Computed values

r2SCAN gives W substitution for Si at the (112)[1-10] symmetric tilt GB in C11b-type WSi2 (Si site at 2.8 Å from the GB plane, 1 antisite/0.82 nm²) (remark: not checked against measurements) a ΔE_seg from a substitutional site in bulk WSi2 (negative = attractive) of -1.50 eV.